Simulation summary

- AlB2-type holmium diboride, biaxially strained by +2% in the (0001) plane: DFT (PBE) (remark: doubtful) D(E) averaged from about 0.2 eV below to about 0.2 eV above E$_F$ 0.650 states/eV per atom, degree of spin polarisation around E$_F$ -48.63 %
- Pt-Pd-Fe compound PtPdFe$_2$ (space group #99): DFT (r2SCAN) D(E) averaged from about 0.2 eV below to about 0.2 eV above E$_F$ 0.539 states/eV per atom, average Fermi velocity 4.667 10⁵ m/s, degree of spin polarisation around E$_F$ -42.99 %, maximum local spin moment 3.154 Bohr magnetons